Calculated properties

PBEsol on HSE06 geometries predicts that a substitutional Li impurity at the Ga site in cubic gallium phosphide (charge -1, spin 1/2, about C3v symmetry, nucleus: P with 3 Ga at 2.31 to 2.33 Å and 1 Li at 2.33 Å, 3.94 Å from the atom with the most spin, mean of 3 alike) (remark: the isotropic part lacks core polarization; in a test radical the isotropic part was over 25% off the all-electron value) has an isotropic ³¹P hyperfine coupling constant of 16.5 MHz and a ³¹P anisotropic hyperfine coupling constant b (A∥ = a + 2b) of 12.3 MHz.